HSE06 + spin-orbit coupling gives holes in SrMg₂Sb₂ in P-3m1 a Seebeck coefficient at 600 K and a carrier concentration of 1e+18 cm⁻³ of 522 μV/K, a Seebeck coefficient at 600 K and a carrier concentration of 1e+19 cm⁻³ of 326 μV/K, a Seebeck coefficient at 600 K and a carrier concentration of 1e+20 cm⁻³ of 149 μV/K and a Seebeck coefficient at 600 K and a carrier concentration of 1e+21 cm⁻³ of 47 μV/K. r²SCAN + spin-orbit coupling predicts that holes in Ba₂Ta₂O₇ in Cmcm has a Seebeck coefficient at 600 K and a carrier concentration of 1e+18 cm⁻³ of 778 μV/K, a Seebeck coefficient at 600 K and a carrier concentration of 1e+19 cm⁻³ of 580 μV/K, a Seebeck coefficient at 600 K and a carrier concentration of 1e+20 cm⁻³ of 383 μV/K and a Seebeck coefficient at 600 K and a carrier concentration of 1e+21 cm⁻³ of 200 μV/K. HSE06 + spin-orbit coupling gives electrons in AcOBr in P4/nmm a Seebeck coefficient at 600 K and a carrier concentration of 1e+18 cm⁻³ of -494 μV/K, a Seebeck coefficient at 600 K and a carrier concentration of 1e+19 cm⁻³ of -298 μV/K and a Seebeck coefficient at 600 K and a carrier concentration of 1e+20 cm⁻³ of -123 μV/K. r²SCAN + spin-orbit coupling predicts that n-type carriers in C₄H₅LiO₆ in P2₁ (remark: The electrons are so heavy that they may hop rather than move in bands, which the calculation assumes) has a Seebeck coefficient at 600 K and a carrier concentration of 1e+18 cm⁻³ of -819 μV/K, a Seebeck coefficient at 600 K and a carrier concentration of 1e+19 cm⁻³ of -621 μV/K, a Seebeck coefficient at 600 K and a carrier concentration of 1e+20 cm⁻³ of -422 μV/K and a Seebeck coefficient at 600 K and a carrier concentration of 1e+21 cm⁻³ of -220 μV/K. HSE06 + spin-orbit coupling gives holes in PON in Cc a Seebeck coefficient at 600 K and a carrier concentration of 1e+18 cm⁻³ of 691 μV/K, a Seebeck coefficient at 600 K and a carrier concentration of 1e+19 cm⁻³ of 493 μV/K, a Seebeck coefficient at 600 K and a carrier concentration of 1e+20 cm⁻³ of 301 μV/K and a Seebeck coefficient at 600 K and a carrier concentration of 1e+21 cm⁻³ of 145 μV/K. HSE06 + spin-orbit coupling predicts that electrons in YCuOSe in P4/nmm has a Seebeck coefficient at 600 K and a carrier concentration of 1e+18 cm⁻³ of -424 μV/K, a Seebeck coefficient at 600 K and a carrier concentration of 1e+19 cm⁻³ of -232 μV/K and a Seebeck coefficient at 600 K and a carrier concentration of 1e+20 cm⁻³ of -88 μV/K. r²SCAN + spin-orbit coupling gives n-type carriers in La₂ScSbO₇ in Imma a Seebeck coefficient at 600 K and a carrier concentration of 1e+18 cm⁻³ of -522 μV/K, a Seebeck coefficient at 600 K and a carrier concentration of 1e+19 cm⁻³ of -326 μV/K, a Seebeck coefficient at 600 K and a carrier concentration of 1e+20 cm⁻³ of -147 μV/K and a Seebeck coefficient at 600 K and a carrier concentration of 1e+21 cm⁻³ of -39 μV/K. HSE06 + spin-orbit coupling predicts that n-type carriers in cubic Cs₂AgBiCl₆ has a Seebeck coefficient at 600 K and a carrier concentration of 1e+18 cm⁻³ of -650 μV/K, a Seebeck coefficient at 600 K and a carrier concentration of 1e+19 cm⁻³ of -452 μV/K, a Seebeck coefficient at 600 K and a carrier concentration of 1e+20 cm⁻³ of -260 μV/K and a Seebeck coefficient at 600 K and a carrier concentration of 1e+21 cm⁻³ of -83 μV/K. r²SCAN + spin-orbit coupling gives holes in SrLa₂HfO₆ in R3 a Seebeck coefficient at 600 K and a carrier concentration of 1e+18 cm⁻³ of 817 μV/K, a Seebeck coefficient at 600 K and a carrier concentration of 1e+19 cm⁻³ of 618 μV/K, a Seebeck coefficient at 600 K and a carrier concentration of 1e+20 cm⁻³ of 420 μV/K and a Seebeck coefficient at 600 K and a carrier concentration of 1e+21 cm⁻³ of 223 μV/K. HSE06 + spin-orbit coupling gives holes in Sr2Cu2ZnO2S2 in I4/mmm a Seebeck coefficient at 600 K and a carrier concentration of 1e+18 cm⁻³ of 632 μV/K, a Seebeck coefficient at 600 K and a carrier concentration of 1e+19 cm⁻³ of 434 μV/K, a Seebeck coefficient at 600 K and a carrier concentration of 1e+20 cm⁻³ of 247 μV/K and a Seebeck coefficient at 600 K and a carrier concentration of 1e+21 cm⁻³ of 112 μV/K. HSE06 + spin-orbit coupling predicts that electrons in Pb2TeO5 in C2/c has a Seebeck coefficient at 600 K and a carrier concentration of 1e+18 cm⁻³ of -546 μV/K, a Seebeck coefficient at 600 K and a carrier concentration of 1e+19 cm⁻³ of -349 μV/K, a Seebeck coefficient at 600 K and a carrier concentration of 1e+20 cm⁻³ of -168 μV/K and a Seebeck coefficient at 600 K and a carrier concentration of 1e+21 cm⁻³ of -69 μV/K. r²SCAN + spin-orbit coupling gives holes in AuP in Imma (remark: The undoped crystal's own electrons and holes change the coefficient by 10 μV/K or more up to 10¹⁸ per cm³ at 600 K and up to 10¹⁹ at 900 K, and the second set's often at heavier doping and lower temperature too. Those values hang on the gap, and on giving electrons and holes the same relaxation time. r2SCAN usually makes a gap too narrow. HSE06 gives these bands a gap of 1.19 eV) a Seebeck coefficient at 600 K and a carrier concentration of 1e+18 cm⁻³ of 717 μV/K, a Seebeck coefficient at 600 K and a carrier concentration of 1e+19 cm⁻³ of 530 μV/K, a Seebeck coefficient at 600 K and a carrier concentration of 1e+20 cm⁻³ of 332 μV/K and a Seebeck coefficient at 600 K and a carrier concentration of 1e+21 cm⁻³ of 138 μV/K. r²SCAN + spin-orbit coupling predicts that electrons in Li2UMo2O10 in P-1 (remark: The electrons are so heavy that they may hop rather than move in bands, which the calculation assumes) has a Seebeck coefficient at 600 K and a carrier concentration of 1e+18 cm⁻³ of -794 μV/K, a Seebeck coefficient at 600 K and a carrier concentration of 1e+19 cm⁻³ of -595 μV/K, a Seebeck coefficient at 600 K and a carrier concentration of 1e+20 cm⁻³ of -396 μV/K and a Seebeck coefficient at 600 K and a carrier concentration of 1e+21 cm⁻³ of -194 μV/K. hybrid DFT (HSE06) gives holes in TbS₂ in P2₁/c a Seebeck coefficient at 600 K and a carrier concentration of 1e+18 cm⁻³ of 642 μV/K, a Seebeck coefficient at 600 K and a carrier concentration of 1e+19 cm⁻³ of 443 μV/K, a Seebeck coefficient at 600 K and a carrier concentration of 1e+20 cm⁻³ of 246 μV/K and a Seebeck coefficient at 600 K and a carrier concentration of 1e+21 cm⁻³ of 63 μV/K. HSE06 + spin-orbit coupling predicts that holes in BaLa₂O₄ in Fd-3m has a Seebeck coefficient at 600 K and a carrier concentration of 1e+18 cm⁻³ of 789 μV/K, a Seebeck coefficient at 600 K and a carrier concentration of 1e+19 cm⁻³ of 591 μV/K, a Seebeck coefficient at 600 K and a carrier concentration of 1e+20 cm⁻³ of 394 μV/K and a Seebeck coefficient at 600 K and a carrier concentration of 1e+21 cm⁻³ of 202 μV/K. r²SCAN + spin-orbit coupling predicts that holes in Cs₂LiScCl₆ in R-3m has a Seebeck coefficient at 600 K and a carrier concentration of 1e+18 cm⁻³ of 785 μV/K, a Seebeck coefficient at 600 K and a carrier concentration of 1e+19 cm⁻³ of 587 μV/K, a Seebeck coefficient at 600 K and a carrier concentration of 1e+20 cm⁻³ of 392 μV/K and a Seebeck coefficient at 600 K and a carrier concentration of 1e+21 cm⁻³ of 217 μV/K. r²SCAN + spin-orbit coupling gives n-type carriers in half-Heusler FeZrTe (remark: The undoped crystal's own electrons and holes change the coefficient by 10 μV/K or more up to 10¹⁸ per cm³ at 900 K, and the second set's often at heavier doping and lower temperature too. Those values hang on the gap, and on giving electrons and holes the same relaxation time. r2SCAN usually makes a gap too narrow. HSE06 gives these bands a gap of 1.77 eV) a Seebeck coefficient at 600 K and a carrier concentration of 1e+18 cm⁻³ of -833 μV/K, a Seebeck coefficient at 600 K and a carrier concentration of 1e+19 cm⁻³ of -635 μV/K, a Seebeck coefficient at 600 K and a carrier concentration of 1e+20 cm⁻³ of -437 μV/K and a Seebeck coefficient at 600 K and a carrier concentration of 1e+21 cm⁻³ of -245 μV/K. r²SCAN + spin-orbit coupling predicts that holes in langasite-type Ba₃Zn₃(TeO₆)(PO₄)₂ has a Seebeck coefficient at 600 K and a carrier concentration of 1e+18 cm⁻³ of 756 μV/K, a Seebeck coefficient at 600 K and a carrier concentration of 1e+19 cm⁻³ of 557 μV/K, a Seebeck coefficient at 600 K and a carrier concentration of 1e+20 cm⁻³ of 359 μV/K and a Seebeck coefficient at 600 K and a carrier concentration of 1e+21 cm⁻³ of 162 μV/K. HSE06 + spin-orbit coupling predicts that electrons in SbO(AsO4) in P212121 has a Seebeck coefficient at 600 K and a carrier concentration of 1e+18 cm⁻³ of -470 μV/K, a Seebeck coefficient at 600 K and a carrier concentration of 1e+19 cm⁻³ of -275 μV/K and a Seebeck coefficient at 600 K and a carrier concentration of 1e+20 cm⁻³ of -107 μV/K. HSE06 + spin-orbit coupling gives holes in ZrSi2O6 in C2/c a Seebeck coefficient at 600 K and a carrier concentration of 1e+18 cm⁻³ of 799 μV/K, a Seebeck coefficient at 600 K and a carrier concentration of 1e+19 cm⁻³ of 601 μV/K, a Seebeck coefficient at 600 K and a carrier concentration of 1e+20 cm⁻³ of 403 μV/K and a Seebeck coefficient at 600 K and a carrier concentration of 1e+21 cm⁻³ of 208 μV/K. hybrid DFT (HSE06) predicts that n-type carriers in C-type Dy₂O₃ has a Seebeck coefficient at 600 K and a carrier concentration of 1e+18 cm⁻³ of -488 μV/K, a Seebeck coefficient at 600 K and a carrier concentration of 1e+19 cm⁻³ of -293 μV/K and a Seebeck coefficient at 600 K and a carrier concentration of 1e+20 cm⁻³ of -121 μV/K. r²SCAN + spin-orbit coupling predicts that electrons in TlGaSe2 in I4/mcm (remark: The undoped crystal's own electrons and holes change the coefficient by 10 μV/K or more up to 10¹⁸ per cm³ at 600 K and up to 10¹⁹ at 900 K, and the second set's often at heavier doping and lower temperature too. Those values hang on the gap, and on giving electrons and holes the same relaxation time. r2SCAN usually makes a gap too narrow. HSE06 gives these bands a gap of 0.73 eV) has a Seebeck coefficient at 600 K and a carrier concentration of 1e+18 cm⁻³ of -450 μV/K, a Seebeck coefficient at 600 K and a carrier concentration of 1e+19 cm⁻³ of -284 μV/K and a Seebeck coefficient at 600 K and a carrier concentration of 1e+20 cm⁻³ of -123 μV/K. r²SCAN + spin-orbit coupling predicts that n-type carriers in SrMg₅Sb₄ in P-3m1 (remark: The undoped crystal's own electrons and holes change the coefficient by 10 μV/K or more up to 10¹⁹ per cm³ at 900 K, and the second set's often at heavier doping and lower temperature too. Those values hang on the gap, and on giving electrons and holes the same relaxation time. r2SCAN usually makes a gap too narrow. HSE06 gives these bands a gap of 0.71 eV) has a Seebeck coefficient at 600 K and a carrier concentration of 1e+18 cm⁻³ of -582 μV/K, a Seebeck coefficient at 600 K and a carrier concentration of 1e+19 cm⁻³ of -391 μV/K, a Seebeck coefficient at 600 K and a carrier concentration of 1e+20 cm⁻³ of -197 μV/K and a Seebeck coefficient at 600 K and a carrier concentration of 1e+21 cm⁻³ of -43 μV/K. r²SCAN + spin-orbit coupling predicts that holes in CaMg₂(SO₄)₃ in P6₃/m (remark: The holes are so heavy that they may hop rather than move in bands, which the calculation assumes) has a Seebeck coefficient at 600 K and a carrier concentration of 1e+18 cm⁻³ of 878 μV/K, a Seebeck coefficient at 600 K and a carrier concentration of 1e+19 cm⁻³ of 679 μV/K, a Seebeck coefficient at 600 K and a carrier concentration of 1e+20 cm⁻³ of 481 μV/K and a Seebeck coefficient at 600 K and a carrier concentration of 1e+21 cm⁻³ of 283 μV/K. HSE06 + spin-orbit coupling gives holes in SrIn₂ in P6₃/mmc a Seebeck coefficient at 600 K and a carrier concentration of 1e+18 cm⁻³ of -40 μV/K, a Seebeck coefficient at 600 K and a carrier concentration of 1e+19 cm⁻³ of -39 μV/K, a Seebeck coefficient at 600 K and a carrier concentration of 1e+20 cm⁻³ of -31 μV/K and a Seebeck coefficient at 600 K and a carrier concentration of 1e+21 cm⁻³ of 29 μV/K. r²SCAN + spin-orbit coupling predicts that n-type carriers in AlNbO₄ in Pbcn has a Seebeck coefficient at 600 K and a carrier concentration of 1e+18 cm⁻³ of -707 μV/K, a Seebeck coefficient at 600 K and a carrier concentration of 1e+19 cm⁻³ of -509 μV/K, a Seebeck coefficient at 600 K and a carrier concentration of 1e+20 cm⁻³ of -313 μV/K and a Seebeck coefficient at 600 K and a carrier concentration of 1e+21 cm⁻³ of -132 μV/K. r²SCAN + spin-orbit coupling predicts that holes in Rb2Si2O5 in C2/c (remark: The holes are so heavy that they may hop rather than move in bands, which the calculation assumes) has a Seebeck coefficient at 600 K and a carrier concentration of 1e+18 cm⁻³ of 763 μV/K, a Seebeck coefficient at 600 K and a carrier concentration of 1e+19 cm⁻³ of 565 μV/K, a Seebeck coefficient at 600 K and a carrier concentration of 1e+20 cm⁻³ of 366 μV/K and a Seebeck coefficient at 600 K and a carrier concentration of 1e+21 cm⁻³ of 167 μV/K. r²SCAN + spin-orbit coupling predicts that electrons in CaIn2As2 in R-3m (remark: The undoped crystal's own electrons and holes change the coefficient by 10 μV/K or more up to 10¹⁸ per cm³ at 600 K and up to 10¹⁹ at 900 K, and the second set's often at heavier doping and lower temperature too. Those values hang on the gap, and on giving electrons and holes the same relaxation time. r2SCAN usually makes a gap too narrow. HSE06 gives these bands a gap of 0.45 eV) has a Seebeck coefficient at 600 K and a carrier concentration of 1e+18 cm⁻³ of -309 μV/K, a Seebeck coefficient at 600 K and a carrier concentration of 1e+19 cm⁻³ of -226 μV/K and a Seebeck coefficient at 600 K and a carrier concentration of 1e+20 cm⁻³ of -121 μV/K. r²SCAN + spin-orbit coupling predicts that holes in chalcopyrite-type ZnSnP₂ has a Seebeck coefficient at 600 K and a carrier concentration of 1e+18 cm⁻³ of 621 μV/K, a Seebeck coefficient at 600 K and a carrier concentration of 1e+19 cm⁻³ of 424 μV/K, a Seebeck coefficient at 600 K and a carrier concentration of 1e+20 cm⁻³ of 234 μV/K and a Seebeck coefficient at 600 K and a carrier concentration of 1e+21 cm⁻³ of 82 μV/K. r²SCAN + spin-orbit coupling predicts that n-type carriers in YPS in Pnma (remark: The undoped crystal's own electrons and holes change the coefficient by 10 μV/K or more up to 10¹⁸ per cm³ at 600 K and up to 10¹⁹ at 900 K, and the second set's often at heavier doping and lower temperature too. Those values hang on the gap, and on giving electrons and holes the same relaxation time. r2SCAN usually makes a gap too narrow. HSE06 gives these bands a gap of 0.89 eV) has a Seebeck coefficient at 600 K and a carrier concentration of 1e+18 cm⁻³ of -417 μV/K, a Seebeck coefficient at 600 K and a carrier concentration of 1e+19 cm⁻³ of -340 μV/K, a Seebeck coefficient at 600 K and a carrier concentration of 1e+20 cm⁻³ of -151 μV/K and a Seebeck coefficient at 600 K and a carrier concentration of 1e+21 cm⁻³ of -44 μV/K. r²SCAN + spin-orbit coupling predicts that holes in Bi3O4F in R-3m has a Seebeck coefficient at 600 K and a carrier concentration of 1e+18 cm⁻³ of 802 μV/K, a Seebeck coefficient at 600 K and a carrier concentration of 1e+19 cm⁻³ of 603 μV/K, a Seebeck coefficient at 600 K and a carrier concentration of 1e+20 cm⁻³ of 406 μV/K and a Seebeck coefficient at 600 K and a carrier concentration of 1e+21 cm⁻³ of 211 μV/K. HSE06 + spin-orbit coupling predicts that holes in Sr₃B₂S₆ in C2/c has a Seebeck coefficient at 600 K and a carrier concentration of 1e+18 cm⁻³ of 695 μV/K, a Seebeck coefficient at 600 K and a carrier concentration of 1e+19 cm⁻³ of 497 μV/K, a Seebeck coefficient at 600 K and a carrier concentration of 1e+20 cm⁻³ of 298 μV/K and a Seebeck coefficient at 600 K and a carrier concentration of 1e+21 cm⁻³ of 108 μV/K.